revPBE predicts that CGePb2 (space group P-4m2) has a density of states within about 0.2 eV of the Fermi level of 0.375 states/eV per atom and a mean Fermi velocity of 4.052 10⁵ m/s.
GGA-PBE gives ordered W0.5Mo0.5N (space group P-3m1) a density of states within about 0.2 eV of the Fermi level of 0.454 states/eV per atom and a mean Fermi velocity of 7.194 10⁵ m/s.
GGA-PBEsol predicts that a sheet of ZrSnSe2Te2 (+3% biaxial strain in its plane) has a density of states within about 0.2 eV of the Fermi level of 0.292 states/eV per atom, an energy relative to the unstrained cell of 15.35 meV/atom and a mean in-plane stress, positive in tension of 1.764 N/m.
GGA-PBE gives Hf2Si4TiZr (space group Pmm2) (lattice fixed to that of ZrNb2TiSi4) (remark: doubtful: the k-mesh, or the interpolation on it, may be too coarse) a density of states within about 0.2 eV of the Fermi level of 0.432 states/eV per atom.
GGA-PBE gives AgAl4Pd (space group P4/mmm) (lattice fixed to that of PdCuAl4) a density of states within about 0.2 eV of the Fermi level of 0.317 states/eV per atom.
GGA-PBE predicts that Ag2BiLi (space group Fm-3m) (lattice fixed to that of LiAg2Sb) (remark: doubtful) has a density of states within about 0.2 eV of the Fermi level of 0.158 states/eV per atom.
GGA-PBEsol predicts that Be2Si (space group Fm-3m) (+1% biaxial strain in the (001) plane) has a density of states within about 0.2 eV of the Fermi level of 0.134 states/eV per atom, an energy relative to the unstrained cell of 0.634 meV/atom and a mean in-plane stress, positive in tension of 1.111 GPa.
rev-vdW-DF2 predicts that alpha-Ti (space group P63/mmc) (biaxial ε_∥ = -2.4%, (10-10) plane) has a density of states within about 0.2 eV of the Fermi level of 1.113 states/eV per atom and a mean Fermi velocity of 2.560 10⁵ m/s.